Simulation summary

| Crystal | Symmetry | System | Method | γ_surf [J/m²] |
|---|---|---|---|---|
| LaSm3Fe4O12 | Pm | (121) surface | r²SCAN+U | 1.31 |